* an O vacancy near the interface of amorphous Al2O3 on amorphous SiO2, 2.1 Å into the amorphous Al2O3 from interface 2, at a site bonded to 3 Al: HSE (remark: one site in one model; this method missed its lab check) isotropic Al-27 hyperfine coupling of the atom with the most spin (charge state +1) 543.7 MHz
* O vacancy in the vicinity of the a-InGa<sub>3</sub>Zn<sub>2</sub>O<sub>8</sub>/a-Al<sub>2</sub>O<sub>3</sub> interface, 3.0 Å deep in the a-Al<sub>2</sub>O<sub>3</sub> layer measured from interface 1, bonded to 3 Al: HSE (remark: one site in one model; this method missed its lab check) isotropic Al-27 hyperfine coupling of the atom with the most spin (charge state +1) 473.3 MHz
* near-interface O vacancy in Al<sub>2</sub>O<sub>3</sub>/4H-SiC(0001), 5.4 Å from the Si-face 4H-SiC (0001) interface (interface 1) into the amorphous Al<sub>2</sub>O<sub>3</sub>, bonded to 3 Al: HSE (remark: one site in one model; this method missed its lab check) isotropic Al-27 hyperfine coupling of the atom with the most spin (charge state +1) 429.9 MHz
* O vacancy in the vicinity of the a-In<sub>3</sub>GaZn<sub>2</sub>O<sub>8</sub>/a-Al<sub>2</sub>O<sub>3</sub> interface, 3.2 Å deep in the a-Al<sub>2</sub>O<sub>3</sub> layer measured from interface 1, bonded to 3 Al: HSE (remark: one site in one model; this method missed its lab check) isotropic Al-27 hyperfine coupling of the atom with the most spin (charge state +1) 523.1 MHz
* an O vacancy near the interface of amorphous HfO2 on amorphous Al2O3, 3.1 Å into the amorphous Al2O3 from interface 2, at a site bonded to 3 Al: HSE (remark: one site in one model; this method missed its lab check) isotropic Al-27 hyperfine coupling of the atom with the most spin (charge state +1) 525.4 MHz